Relaxed structures from a DFT study of Ti at the coincidence interface of Cu(111) with W(110)

They can include metastable forms and reference structures, such as a clean host or a free molecule. Learned potentials proposed many of the starting structures, and made any amorphous part.

A periodic cell (Cu119TiW64), relaxed in r2SCAN with the first 36 atoms held:
184
Lattice="0 8.7579 0 -12.641 0 0 0 0.7303 21.6054" pbc="T T T"
W -0.008 2.207 18.65
W -1.585 4.397 18.65
W -0.008 6.586 18.65
W -1.585 8.776 18.65
W -6.326 2.131 18.687
W -9.49 2.154 18.694
W -3.163 2.186 18.675
W -7.908 4.32 18.687
W -4.744 4.343 18.694
W -11.07 4.376 18.675
W -9.49 6.533 18.694
W -6.326 6.51 18.687
W -3.163 6.565 18.675
W -7.908 8.699 18.687
W -4.744 8.722 18.694
W -11.07 8.755 18.675
Cu -0.149 0.766 20.852
Cu -2.719 0.875 20.915
Cu -7.755 1.314 20.92
Cu -1.443 2.955 20.852
Cu -11.514 3.065 20.915
Cu -6.479 3.503 20.92
Cu -0.149 5.145 20.852
Cu -2.719 5.254 20.915
Cu -7.755 5.693 20.92
Cu -1.443 7.334 20.852
Cu -11.514 7.444 20.915
Cu -6.479 7.882 20.92
Cu -10.264 1.044 20.977
Cu -5.219 1.21 20.967
Cu -3.969 3.233 20.977
Cu -9.015 3.4 20.967
Cu -10.264 5.423 20.977
Cu -5.219 5.589 20.967
Cu -3.969 7.612 20.977
Cu -9.015 7.779 20.967
Cu -0.152 1.713 1.346
Cu -1.425 3.901 1.344
Cu -0.152 6.093 1.347
Cu -1.427 8.283 1.345
Cu -2.7 1.745 1.379
Cu -10.238 1.807 1.418
Cu -7.727 1.891 1.434
Cu -5.239 1.859 1.441
Cu -11.517 3.935 1.378
Cu -3.977 3.994 1.417
Cu -8.974 4.052 1.437
Cu -6.487 4.08 1.429
Cu -2.694 6.126 1.37
Cu -10.243 6.187 1.409
Cu -5.24 6.24 1.44
Cu -7.728 6.272 1.432
Cu -11.516 8.315 1.38
Cu -8.974 8.432 1.438
Cu -3.977 8.374 1.419
Cu -6.487 8.456 1.428
Cu -1.413 1.044 3.412
Cu -11.52 1.06 3.431
Cu -2.68 3.248 3.435
Cu -0.148 3.229 3.409
Cu -11.525 5.438 3.428
Cu -1.408 5.421 3.409
Cu -2.677 7.625 3.433
Cu -0.148 7.616 3.407
Cu -8.986 1.105 3.502
Cu -6.472 1.099 3.503
Cu -3.948 1.081 3.475
Cu -10.251 3.273 3.467
Cu -7.727 3.3 3.507
Cu -5.214 3.29 3.495
Cu -8.998 5.488 3.48
Cu -6.473 5.491 3.506
Cu -3.936 5.465 3.452
Cu -10.253 7.651 3.466
Cu -7.728 7.679 3.514
Cu -5.213 7.668 3.503
Cu -10.257 0.346 5.526
Cu -2.651 0.328 5.497
Cu -0.137 0.317 5.477
Cu -11.518 2.514 5.493
Cu -3.922 2.538 5.534
Cu -1.395 2.504 5.479
Cu -10.265 4.728 5.521
Cu -2.646 4.709 5.491
Cu -0.139 4.69 5.477
Cu -5.169 4.756 5.535
Cu -11.525 6.895 5.489
Cu -3.912 6.921 5.525
Cu -1.389 6.885 5.476
Cu -7.719 0.369 5.583
Cu -5.188 0.359 5.565
Cu -8.984 2.557 5.567
Cu -6.455 2.553 5.563
Cu -7.745 4.765 5.552
Cu -8.994 6.941 5.558
Cu -6.456 6.937 5.587
Cu -0.135 1.716 7.562
Cu -10.287 1.811 7.58
Cu -5.147 1.845 7.627
Cu -2.608 1.77 7.56
Cu -7.738 1.864 7.648
Cu -11.546 3.939 7.556
Cu -1.359 3.918 7.557
Cu -3.859 4.008 7.588
Cu -9.025 4.053 7.619
Cu -2.61 6.138 7.554
Cu -0.134 6.108 7.559
Cu -10.282 6.178 7.574
Cu -7.739 6.325 7.647
Cu -5.146 6.303 7.62
Cu -11.533 8.316 7.557
Cu -1.371 8.295 7.557
Cu -9.024 8.44 7.615
Cu -3.859 8.399 7.586
Ti -6.445 4.095 7.674
Cu -6.443 8.479 7.659
Cu -11.491 0.923 9.647
Cu -3.886 1.143 9.645
Cu -2.628 3.155 9.635
Cu -10.253 3.274 9.634
Cu -11.49 5.307 9.64
Cu -3.893 5.528 9.627
Cu -2.639 7.537 9.635
Cu -10.242 7.651 9.629
Cu -1.383 0.851 9.681
Cu -8.997 1.26 9.688
Cu -0.111 3.024 9.688
Cu -1.388 5.232 9.675
Cu -8.989 5.635 9.679
Cu -0.112 7.404 9.69
Cu -5.142 7.881 9.701
Cu -6.426 1.428 9.764
Cu -5.103 3.503 9.754
Cu -7.751 3.574 9.8
Cu -6.422 5.793 9.767
Cu -7.722 7.955 9.751
W -11.059 2.184 11.911
W -1.584 2.204 11.916
W -9.485 4.344 11.944
W -3.163 4.369 11.92
W 0 4.397 11.914
W -4.741 6.527 11.935
W -11.059 6.563 11.908
W -1.584 6.582 11.915
W -9.48 8.721 11.925
W -3.164 8.746 11.914
W 0 8.775 11.921
W -7.902 2.124 11.974
W -4.743 2.14 11.96
W -6.326 4.317 11.951
W -7.906 6.51 11.958
W -6.324 8.696 11.957
W -6.325 2.145 14.193
W -9.486 2.158 14.18
W -3.165 2.172 14.168
W -0.004 2.188 14.159
W -7.906 4.337 14.19
W -4.743 4.347 14.181
W -11.065 4.366 14.164
W -1.585 4.375 14.158
W -9.487 6.54 14.178
W -6.324 6.523 14.186
W -3.164 6.551 14.166
W -0.003 6.566 14.159
W -11.064 8.744 14.164
W -7.906 8.713 14.189
W -4.744 8.721 14.181
W -1.584 8.753 14.159
W -7.906 2.148 16.449
W -11.065 2.177 16.43
W -4.744 2.16 16.445
W -1.585 2.188 16.42
W -9.486 4.35 16.443
W -6.324 4.338 16.449
W -3.165 4.366 16.431
W -0.003 4.378 16.421
W -7.906 6.527 16.449
W -4.744 6.538 16.445
W -11.065 6.556 16.43
W -1.584 6.567 16.42
W -9.486 8.729 16.443
W -6.324 8.715 16.449
W -3.165 8.745 16.431
W -0.003 8.757 16.42

A periodic cell (Cu119TiW64), relaxed in r2SCAN with the first 36 atoms held:
184
Lattice="0 8.7579 0 -12.641 0 0 0 0.7303 21.6054" pbc="T T T"
W -0.008 2.207 18.65
W -1.585 4.397 18.65
W -0.008 6.586 18.65
W -1.585 8.776 18.65
W -6.326 2.131 18.687
W -9.49 2.154 18.694
W -3.163 2.186 18.675
W -7.908 4.32 18.687
W -4.744 4.343 18.694
W -11.07 4.376 18.675
W -9.49 6.533 18.694
W -6.326 6.51 18.687
W -3.163 6.565 18.675
W -7.908 8.699 18.687
W -4.744 8.722 18.694
W -11.07 8.755 18.675
Cu -0.149 0.766 20.852
Cu -2.719 0.875 20.915
Cu -7.755 1.314 20.92
Cu -1.443 2.955 20.852
Cu -11.514 3.065 20.915
Cu -6.479 3.503 20.92
Cu -0.149 5.145 20.852
Cu -2.719 5.254 20.915
Cu -7.755 5.693 20.92
Cu -1.443 7.334 20.852
Cu -11.514 7.444 20.915
Cu -6.479 7.882 20.92
Cu -10.264 1.044 20.977
Cu -5.219 1.21 20.967
Cu -3.969 3.233 20.977
Cu -9.015 3.4 20.967
Cu -10.264 5.423 20.977
Cu -5.219 5.589 20.967
Cu -3.969 7.612 20.977
Cu -9.015 7.779 20.967
Cu -0.155 1.706 1.346
Cu -1.427 3.893 1.342
Cu -0.149 6.087 1.337
Cu -1.427 8.272 1.344
Cu -2.701 1.734 1.376
Cu -10.242 1.802 1.419
Cu -7.731 1.889 1.435
Cu -5.242 1.853 1.439
Cu -11.521 3.928 1.38
Cu -8.98 4.049 1.439
Cu -3.98 3.987 1.41
Cu -6.492 4.075 1.43
Cu -2.702 6.116 1.376
Cu -10.243 6.182 1.419
Cu -5.244 6.234 1.437
Cu -7.738 6.271 1.423
Cu -11.522 8.311 1.38
Cu -8.978 8.429 1.441
Cu -3.979 8.359 1.409
Cu -6.491 8.456 1.433
Cu -3.952 1.048 3.449
Cu -1.417 1.028 3.415
Cu -11.53 1.051 3.434
Cu -2.684 3.228 3.422
Cu -0.156 3.222 3.413
Cu -11.526 5.428 3.43
Cu -1.405 5.412 3.391
Cu -2.683 7.607 3.433
Cu -0.152 7.599 3.411
Cu -8.99 1.099 3.502
Cu -6.477 1.106 3.516
Cu -10.261 3.26 3.468
Cu -7.734 3.298 3.513
Cu -5.221 3.279 3.488
Cu -3.954 5.446 3.457
Cu -8.998 5.477 3.498
Cu -6.496 5.491 3.488
Cu -10.259 7.648 3.466
Cu -7.735 7.676 3.513
Cu -5.22 7.655 3.501
Cu -10.263 0.337 5.524
Cu -2.66 0.297 5.495
Cu -0.145 0.299 5.485
Cu -11.533 2.5 5.498
Cu -3.931 2.492 5.489
Cu -1.407 2.487 5.488
Cu -10.268 4.71 5.525
Cu -5.228 4.746 5.518
Cu -2.644 4.693 5.462
Cu -0.14 4.682 5.48
Cu -11.525 6.882 5.494
Cu -3.927 6.885 5.529
Cu -1.393 6.869 5.479
Cu -5.198 0.34 5.559
Cu -7.728 0.371 5.583
Cu -8.993 2.548 5.561
Cu -6.46 2.562 5.586
Cu -7.741 4.754 5.575
Cu -9 6.928 5.558
Cu -6.472 6.941 5.576
Cu -2.617 1.715 7.565
Cu -0.129 1.71 7.573
Cu -10.278 1.778 7.579
Cu -5.208 1.807 7.613
Cu -7.744 1.89 7.647
Cu -11.516 3.923 7.561
Cu -1.348 3.894 7.567
Cu -9.021 4.038 7.614
Ti -3.916 3.983 7.574
Cu -6.491 4.08 7.649
Cu -0.128 6.08 7.567
Cu -10.277 6.174 7.579
Cu -2.608 6.154 7.556
Cu -7.74 6.254 7.642
Cu -5.195 6.262 7.619
Cu -11.534 8.301 7.561
Cu -1.357 8.285 7.569
Cu -9.004 8.415 7.615
Cu -6.483 8.44 7.649
Cu -3.899 8.364 7.58
Cu -3.924 1.115 9.627
Cu -10.249 3.258 9.63
Cu -11.503 5.29 9.649
Cu -2.661 7.523 9.633
Cu -10.25 7.642 9.635
Cu -1.403 0.834 9.701
Cu -11.5 0.912 9.65
Cu -9.001 1.237 9.686
Cu -6.45 1.355 9.743
Cu -0.122 3.012 9.699
Cu -2.662 3.121 9.679
Cu -5.201 3.444 9.718
Cu -1.414 5.209 9.682
Cu -3.903 5.509 9.655
Cu -9 5.621 9.679
Cu -6.437 5.737 9.749
Cu -0.125 7.388 9.694
Cu -5.166 7.836 9.698
Cu -7.73 7.916 9.742
Cu -7.74 3.545 9.751
W -11.059 2.186 11.913
W -4.736 2.151 11.935
W -9.478 4.345 11.922
W -3.168 4.372 11.913
W -0.001 4.396 11.923
W -11.06 6.563 11.916
W -1.581 6.583 11.916
W -9.475 8.724 11.931
W -12.635 8.771 11.923
W -3.156 8.75 11.91
W -7.893 2.136 11.954
W -1.565 2.198 11.95
W -6.324 4.328 11.977
W -7.899 6.514 11.95
W -4.755 6.535 11.955
W -6.321 8.703 11.951
W -6.321 2.148 14.189
W -9.483 2.163 14.176
W -3.163 2.175 14.17
W 0.001 2.188 14.164
W -7.903 4.342 14.184
W -4.741 4.349 14.184
W -11.061 4.367 14.166
W -1.581 4.38 14.163
W -9.484 6.541 14.176
W -6.324 6.533 14.193
W -3.162 6.555 14.167
W -0.001 6.567 14.161
W -11.061 8.746 14.167
W -7.904 8.719 14.185
W -4.741 8.731 14.178
W -1.582 8.753 14.164
W -11.062 2.178 16.431
W -7.905 2.151 16.447
W -4.743 2.162 16.445
W -1.584 2.189 16.422
W -6.323 4.34 16.45
W -9.484 4.352 16.443
W -3.163 4.368 16.433
W -0.001 4.379 16.421
W -7.906 6.529 16.448
W -4.743 6.542 16.444
W -11.062 6.557 16.43
W -1.583 6.568 16.422
W -9.484 8.732 16.442
W -6.323 8.719 16.449
W -3.164 8.746 16.432
W -0.001 8.758 16.421

A slab (Cu119TiW64), relaxed in r2SCAN with the first 36 atoms held:
184
Lattice="0 8.7579 0 -12.641 0 0 0 0 32.29" pbc="T T F"
W -1.585 0.018 13.183
W -6.325 2.131 13.22
W -9.49 2.154 13.227
W -3.163 2.186 13.208
W -0.008 2.207 13.183
W -7.908 4.32 13.22
W -4.744 4.343 13.227
W -11.07 4.376 13.208
W -1.585 4.397 13.183
W -9.49 6.533 13.227
W -6.325 6.51 13.22
W -3.163 6.565 13.208
W -0.008 6.586 13.183
W -7.908 8.699 13.22
W -4.744 8.722 13.227
W -11.07 8.755 13.208
Cu -0.149 0.766 15.385
Cu -2.719 0.875 15.448
Cu -1.443 2.955 15.385
Cu -11.514 3.065 15.448
Cu -0.149 5.145 15.385
Cu -2.719 5.254 15.448
Cu -1.443 7.334 15.385
Cu -11.514 7.444 15.448
Cu -10.264 1.044 15.509
Cu -5.218 1.21 15.499
Cu -7.754 1.314 15.452
Cu -3.969 3.233 15.509
Cu -9.015 3.4 15.499
Cu -6.479 3.503 15.452
Cu -10.264 5.423 15.509
Cu -5.218 5.589 15.499
Cu -7.754 5.693 15.452
Cu -3.969 7.612 15.509
Cu -9.015 7.779 15.499
Cu -6.479 7.882 15.452
W -11.064 2.172 6.5
W -7.906 2.167 6.505
W -4.749 2.169 6.504
W -1.587 2.174 6.496
W -9.484 4.359 6.504
W -6.328 4.356 6.505
W -3.169 4.362 6.5
W -0.005 4.364 6.496
W -7.906 6.545 6.505
W -4.749 6.548 6.504
W -11.064 6.551 6.5
W -1.587 6.553 6.496
W -9.484 8.738 6.504
W -6.328 8.735 6.505
W -3.168 8.74 6.5
W -0.005 8.743 6.496
W -9.486 2.169 8.698
W -6.327 2.166 8.701
W -3.168 2.173 8.693
W -0.006 2.176 8.688
W -11.066 4.362 8.693
W -7.906 4.355 8.701
W -4.748 4.358 8.699
W -1.587 4.365 8.688
W -9.485 6.548 8.698
W -6.327 6.545 8.701
W -3.168 6.552 8.693
W -0.006 6.555 8.687
W -11.066 8.741 8.693
W -7.906 8.734 8.701
W -4.748 8.737 8.698
W -1.587 8.744 8.688
W -11.065 2.177 10.961
W -7.907 2.155 10.973
W -4.748 2.165 10.97
W -1.588 2.186 10.951
W -6.327 4.345 10.973
W -9.486 4.354 10.97
W -3.169 4.366 10.961
W -0.005 4.375 10.951
W -7.907 6.534 10.973
W -4.748 6.543 10.97
W -11.065 6.556 10.961
W -1.588 6.564 10.952
W -9.486 8.733 10.97
W -6.327 8.723 10.973
W -3.169 8.745 10.96
W -0.005 8.754 10.952
Cu -11.527 0.283 17.527
Cu -1.432 0.25 17.497
Cu -0.16 2.44 17.494
Cu -2.703 2.471 17.525
Cu -1.431 4.629 17.496
Cu -11.527 4.662 17.526
Cu -0.161 6.814 17.489
Cu -2.704 6.851 17.525
Cu -3.981 0.341 17.561
Cu -8.987 0.397 17.578
Cu -6.494 0.425 17.569
Cu -10.251 2.531 17.56
Cu -7.737 2.615 17.569
Cu -5.246 2.585 17.578
Cu -3.986 4.723 17.552
Cu -8.982 4.778 17.57
Cu -6.494 4.804 17.57
Cu -10.251 6.91 17.561
Cu -7.739 6.995 17.57
Cu -5.245 6.965 17.579
Cu -11.536 1.777 19.588
Cu -9.004 1.82 19.639
Cu -6.487 1.822 19.645
Cu -3.96 1.8 19.616
Cu -1.426 1.762 19.57
Cu -10.258 3.993 19.603
Cu -7.74 4.016 19.641
Cu -5.23 4.008 19.633
Cu -2.701 3.97 19.575
Cu -0.161 3.951 19.57
Cu -1.427 6.14 19.573
Cu -11.536 6.154 19.59
Cu -9.001 6.197 19.637
Cu -6.487 6.208 19.64
Cu -3.963 6.178 19.613
Cu -2.693 8.347 19.59
Cu -0.161 8.321 19.561
Cu -10.267 8.37 19.62
Cu -7.744 8.396 19.645
Cu -5.226 8.386 19.637
Cu -0.162 1.035 21.642
Cu -1.435 3.239 21.639
Cu -1.426 7.607 21.645
Cu -10.279 1.068 21.689
Cu -7.75 1.078 21.709
Cu -5.216 1.075 21.696
Cu -2.685 1.054 21.665
Cu -11.53 3.248 21.652
Cu -9.003 3.269 21.695
Cu -6.483 3.268 21.701
Cu -3.961 3.259 21.672
Cu -10.27 5.445 21.677
Cu -2.695 5.434 21.652
Cu -0.163 5.417 21.653
Cu -7.743 5.46 21.703
Cu -5.223 5.457 21.691
Cu -11.539 7.614 21.66
Cu -9.008 7.644 21.698
Cu -6.483 7.65 21.703
Cu -3.956 7.635 21.675
Cu -11.513 0.291 23.734
Cu -3.969 0.332 23.74
Cu -1.451 0.288 23.721
Cu -10.239 2.513 23.747
Cu -5.239 2.521 23.749
Cu -2.725 2.505 23.727
Cu -11.524 4.735 23.731
Cu -3.965 4.7 23.732
Cu -1.442 4.731 23.718
Cu -10.248 6.894 23.734
Cu -2.716 6.889 23.714
Cu -0.162 6.89 23.711
Cu -8.996 0.337 23.758
Cu -6.483 0.324 23.765
Cu -7.725 2.524 23.759
Ti -0.162 2.504 23.83
Cu -8.998 4.704 23.752
Cu -6.481 4.723 23.758
Cu -7.745 6.903 23.762
Cu -5.219 6.901 23.751
Cu -8.993 1.779 25.799
Cu -6.477 1.791 25.807
Cu -3.965 1.773 25.783
Cu -10.281 3.974 25.775
Cu -7.749 3.978 25.799
Cu -5.207 3.976 25.789
Cu -2.679 3.968 25.756
Cu -11.539 6.183 25.77
Cu -9.01 6.165 25.797
Cu -6.477 6.16 25.803
Cu -3.947 6.161 25.779
Cu -1.423 6.18 25.758
Cu -10.261 8.345 25.789
Cu -5.216 8.35 25.802
Cu -2.699 8.34 25.772
Cu -7.74 8.353 25.811
Cu -0.161 8.363 25.762
Cu -11.522 1.776 25.889
Cu -1.442 1.772 25.883
Cu -0.161 3.996 25.876

A slab (Cu119TiW64, net moment 0.8 μB), relaxed in r2SCAN with the first 36 atoms held:
184
Lattice="0 8.7579 0 -12.641 0 0 0 0 32.29" pbc="T T F"
W -1.585 0.018 13.183
W -6.325 2.131 13.22
W -9.49 2.154 13.227
W -3.163 2.186 13.208
W -0.008 2.207 13.183
W -7.908 4.32 13.22
W -4.744 4.343 13.227
W -11.07 4.376 13.208
W -1.585 4.397 13.183
W -9.49 6.533 13.227
W -6.325 6.51 13.22
W -3.163 6.565 13.208
W -0.008 6.586 13.183
W -7.908 8.699 13.22
W -4.744 8.722 13.227
W -11.07 8.755 13.208
Cu -0.149 0.766 15.385
Cu -2.719 0.875 15.448
Cu -1.443 2.955 15.385
Cu -11.514 3.065 15.448
Cu -0.149 5.145 15.385
Cu -2.719 5.254 15.448
Cu -1.443 7.334 15.385
Cu -11.514 7.444 15.448
Cu -10.264 1.044 15.509
Cu -5.218 1.21 15.499
Cu -7.754 1.314 15.452
Cu -3.969 3.233 15.509
Cu -9.015 3.4 15.499
Cu -6.479 3.503 15.452
Cu -10.264 5.423 15.509
Cu -5.218 5.589 15.499
Cu -7.754 5.693 15.452
Cu -3.969 7.612 15.509
Cu -9.015 7.779 15.499
Cu -6.479 7.882 15.452
W -11.064 2.172 6.499
W -7.906 2.167 6.505
W -4.749 2.169 6.503
W -1.587 2.174 6.496
W -9.485 4.359 6.503
W -6.328 4.356 6.505
W -3.169 4.362 6.499
W -0.005 4.364 6.495
W -7.906 6.546 6.505
W -4.749 6.548 6.503
W -11.064 6.551 6.499
W -1.587 6.553 6.496
W -9.485 8.738 6.503
W -6.328 8.735 6.505
W -3.169 8.741 6.499
W -0.005 8.743 6.495
W -9.485 2.169 8.698
W -6.327 2.166 8.701
W -3.168 2.173 8.693
W -0.006 2.176 8.687
W -11.066 4.362 8.693
W -7.906 4.355 8.701
W -4.748 4.358 8.698
W -1.587 4.365 8.687
W -9.485 6.548 8.698
W -6.327 6.545 8.701
W -3.168 6.552 8.693
W -0.006 6.555 8.687
W -11.066 8.741 8.693
W -7.906 8.734 8.701
W -4.748 8.737 8.698
W -1.587 8.744 8.687
W -11.065 2.177 10.961
W -7.907 2.155 10.973
W -4.747 2.164 10.97
W -1.588 2.186 10.951
W -6.327 4.344 10.973
W -9.486 4.354 10.97
W -3.169 4.366 10.96
W -0.005 4.375 10.951
W -7.907 6.534 10.973
W -4.748 6.543 10.97
W -11.064 6.556 10.961
W -1.588 6.565 10.951
W -9.486 8.733 10.97
W -6.327 8.723 10.973
W -3.169 8.745 10.961
W -0.005 8.754 10.951
Cu -11.528 0.284 17.526
Cu -1.432 0.251 17.494
Cu -0.161 2.44 17.494
Cu -2.704 2.471 17.524
Cu -1.432 4.628 17.492
Cu -11.528 4.662 17.525
Cu -0.161 6.821 17.494
Cu -2.705 6.852 17.525
Cu -3.983 0.341 17.561
Cu -8.986 0.397 17.577
Cu -6.496 0.426 17.568
Cu -10.252 2.531 17.56
Cu -7.738 2.617 17.567
Cu -5.245 2.585 17.577
Cu -3.982 4.72 17.56
Cu -8.986 4.778 17.575
Cu -6.496 4.807 17.566
Cu -10.251 6.912 17.56
Cu -7.738 6.996 17.568
Cu -5.246 6.965 17.578
Cu -11.537 1.78 19.589
Cu -9.001 1.819 19.636
Cu -6.489 1.826 19.642
Cu -3.963 1.799 19.616
Cu -1.428 1.763 19.57
Cu -10.264 3.992 19.61
Cu -7.743 4.019 19.642
Cu -5.232 4.008 19.63
Cu -2.695 3.965 19.584
Cu -0.163 3.953 19.569
Cu -1.427 6.139 19.564
Cu -11.536 6.158 19.586
Cu -9.002 6.2 19.637
Cu -6.489 6.206 19.644
Cu -3.963 6.178 19.612
Cu -2.695 8.345 19.586
Cu -0.163 8.332 19.571
Cu -10.268 8.37 19.616
Cu -7.744 8.393 19.646
Cu -5.23 8.386 19.637
Cu -0.164 1.046 21.643
Cu -1.427 3.235 21.642
Cu -0.165 5.424 21.642
Cu -1.427 7.61 21.638
Cu -10.277 1.07 21.679
Cu -7.748 1.076 21.707
Cu -5.22 1.076 21.695
Cu -2.69 1.052 21.653
Cu -11.538 3.248 21.652
Cu -9.007 3.268 21.692
Cu -6.488 3.271 21.701
Cu -3.958 3.256 21.669
Cu -10.274 5.447 21.675
Cu -2.69 5.429 21.653
Cu -7.748 5.463 21.707
Cu -5.223 5.455 21.69
Cu -11.541 7.624 21.66
Cu -9.014 7.647 21.701
Cu -6.482 7.648 21.71
Cu -3.955 7.634 21.677
Cu -11.546 0.325 23.721
Cu -3.95 0.329 23.735
Cu -1.427 0.32 23.717
Cu -10.272 2.529 23.726
Cu -5.224 2.533 23.74
Cu -2.686 2.504 23.727
Cu -0.167 2.502 23.719
Cu -11.538 4.704 23.711
Cu -9.01 4.716 23.749
Cu -3.958 4.708 23.724
Cu -1.426 4.687 23.71
Cu -10.281 6.896 23.74
Cu -2.688 6.88 23.713
Cu -0.166 6.877 23.703
Cu -9.021 0.337 23.754
Cu -6.475 0.337 23.761
Cu -7.749 2.521 23.76
Cu -6.489 4.718 23.756
Cu -7.75 6.913 23.759
Cu -5.216 6.9 23.753
Cu -11.496 1.781 25.774
Cu -8.995 1.79 25.798
Cu -6.5 1.791 25.802
Cu -3.995 1.783 25.784
Cu -10.269 3.97 25.784
Cu -7.748 3.984 25.798
Cu -5.224 3.973 25.791
Cu -2.708 4.007 25.769
Cu -0.14 4.006 25.765
Cu -11.516 6.158 25.771
Cu -9.01 6.168 25.792
Cu -6.485 6.17 25.796
Cu -3.975 6.161 25.781
Cu -1.424 6.157 25.769
Cu -2.711 8.31 25.769
Cu -0.137 8.309 25.762
Cu -10.27 8.358 25.792
Cu -7.748 8.357 25.797
Cu -5.223 8.361 25.802
Ti -1.423 1.776 25.933

A slab (Cu120TiW64, net moment 1.6 μB), relaxed in r2SCAN with the first 36 atoms held:
185
Lattice="0 8.7579 0 -12.641 0 0 0 0 32.29" pbc="T T F"
W -1.585 0.018 13.183
W -6.325 2.131 13.22
W -9.49 2.154 13.227
W -3.163 2.186 13.208
W -0.008 2.207 13.183
W -7.908 4.32 13.22
W -4.744 4.343 13.227
W -11.07 4.376 13.208
W -1.585 4.397 13.183
W -9.49 6.533 13.227
W -6.325 6.51 13.22
W -3.163 6.565 13.208
W -0.008 6.586 13.183
W -7.908 8.699 13.22
W -4.744 8.722 13.227
W -11.07 8.755 13.208
Cu -0.149 0.766 15.385
Cu -2.719 0.875 15.448
Cu -1.443 2.955 15.385
Cu -11.514 3.065 15.448
Cu -0.149 5.145 15.385
Cu -2.719 5.254 15.448
Cu -1.443 7.334 15.385
Cu -11.514 7.444 15.448
Cu -10.264 1.044 15.509
Cu -5.218 1.21 15.499
Cu -7.754 1.314 15.452
Cu -3.969 3.233 15.509
Cu -9.015 3.4 15.499
Cu -6.479 3.503 15.452
Cu -10.264 5.423 15.509
Cu -5.218 5.589 15.499
Cu -7.754 5.693 15.452
Cu -3.969 7.612 15.509
Cu -9.015 7.779 15.499
Cu -6.479 7.882 15.452
Ti -0.004 2.172 4.479
W -0.006 0.011 6.424
W -0.005 4.337 6.424
W -11.042 2.173 6.497
W -7.914 2.165 6.521
W -4.741 2.17 6.52
W -1.61 2.173 6.493
W -9.493 4.375 6.49
W -6.33 4.361 6.507
W -3.161 4.379 6.486
W -7.908 6.545 6.504
W -4.747 6.548 6.502
W -11.082 6.551 6.483
W -1.57 6.552 6.48
W -9.494 8.721 6.489
W -6.326 8.729 6.507
W -3.16 8.724 6.486
W -9.474 2.167 8.711
W -6.327 2.166 8.7
W -3.18 2.173 8.705
W -0.006 2.176 8.698
W -11.061 4.365 8.692
W -7.905 4.359 8.703
W -4.75 4.362 8.699
W -1.592 4.369 8.687
W -9.487 6.547 8.697
W -6.327 6.544 8.704
W -3.167 6.552 8.691
W -0.006 6.555 8.673
W -11.061 8.737 8.692
W -7.905 8.729 8.702
W -4.75 8.732 8.7
W -1.592 8.741 8.686
W -0.005 4.377 10.948
W -0.005 8.752 10.948
W -11.065 2.177 10.964
W -7.908 2.154 10.975
W -4.747 2.164 10.972
W -1.587 2.186 10.954
W -6.327 4.344 10.974
W -9.489 4.355 10.971
W -3.166 4.367 10.96
W -7.909 6.534 10.973
W -4.746 6.543 10.97
W -11.066 6.556 10.96
W -1.586 6.565 10.951
W -9.489 8.731 10.97
W -6.327 8.723 10.974
W -3.166 8.744 10.961
Cu -11.528 0.283 17.525
Cu -1.431 0.251 17.494
Cu -0.16 2.441 17.494
Cu -2.704 2.472 17.525
Cu -1.431 4.63 17.494
Cu -11.527 4.663 17.525
Cu -0.16 6.819 17.494
Cu -2.704 6.851 17.525
Cu -3.982 0.341 17.56
Cu -8.986 0.397 17.577
Cu -6.494 0.425 17.569
Cu -10.25 2.532 17.559
Cu -7.737 2.615 17.568
Cu -5.245 2.585 17.577
Cu -3.982 4.72 17.56
Cu -8.986 4.776 17.577
Cu -6.494 4.804 17.568
Cu -10.25 6.911 17.559
Cu -7.737 6.994 17.568
Cu -5.245 6.964 17.577
Cu -11.535 1.78 19.586
Cu -9.001 1.819 19.636
Cu -6.488 1.825 19.643
Cu -3.963 1.799 19.613
Cu -1.427 1.764 19.569
Cu -10.267 3.991 19.614
Cu -7.742 4.015 19.643
Cu -5.229 4.007 19.635
Cu -2.695 3.967 19.585
Cu -0.162 3.954 19.569
Cu -1.427 6.143 19.569
Cu -11.535 6.159 19.586
Cu -9.001 6.198 19.637
Cu -6.488 6.205 19.643
Cu -3.963 6.178 19.613
Cu -2.694 8.347 19.585
Cu -0.162 8.333 19.57
Cu -10.267 8.37 19.614
Cu -7.742 8.394 19.643
Cu -5.228 8.386 19.635
Cu -0.163 1.05 21.644
Cu -1.427 3.239 21.642
Cu -0.163 5.428 21.643
Cu -1.427 7.617 21.642
Cu -10.275 1.069 21.678
Cu -7.747 1.08 21.706
Cu -5.22 1.076 21.693
Cu -2.69 1.056 21.654
Cu -11.54 3.247 21.657
Cu -9.011 3.266 21.696
Cu -6.484 3.268 21.705
Cu -3.955 3.256 21.674
Cu -10.275 5.447 21.678
Cu -2.69 5.435 21.654
Cu -7.747 5.459 21.706
Cu -5.22 5.455 21.693
Cu -11.54 7.626 21.657
Cu -9.011 7.646 21.696
Cu -6.484 7.648 21.705
Cu -3.955 7.635 21.674
Cu -11.54 0.322 23.717
Cu -9.012 0.334 23.75
Cu -3.952 0.327 23.731
Cu -1.424 0.317 23.704
Cu -10.276 2.518 23.734
Cu -5.216 2.522 23.747
Cu -2.688 2.51 23.715
Cu -0.162 2.507 23.705
Cu -11.54 4.701 23.717
Cu -9.012 4.713 23.75
Cu -3.952 4.706 23.731
Cu -1.424 4.696 23.704
Cu -10.276 6.897 23.734
Cu -5.217 6.901 23.747
Cu -2.688 6.889 23.715
Cu -0.162 6.886 23.706
Cu -6.482 0.335 23.757
Cu -7.747 2.525 23.758
Cu -6.482 4.714 23.757
Cu -7.747 6.904 23.758
Cu -11.54 1.78 25.763
Cu -9.012 1.789 25.789
Cu -6.477 1.79 25.795
Cu -3.945 1.784 25.773
Cu -1.421 1.777 25.752
Cu -10.277 3.974 25.777
Cu -7.745 3.98 25.796
Cu -5.21 3.978 25.786
Cu -2.682 3.969 25.759
Cu -0.16 3.967 25.753
Cu -11.54 6.159 25.763
Cu -9.012 6.168 25.789
Cu -6.477 6.169 25.795
Cu -3.945 6.163 25.773
Cu -1.421 6.156 25.752
Cu -2.682 8.348 25.759
Cu -0.16 8.346 25.753
Cu -10.277 8.353 25.777
Cu -7.745 8.359 25.796
Cu -5.21 8.357 25.786
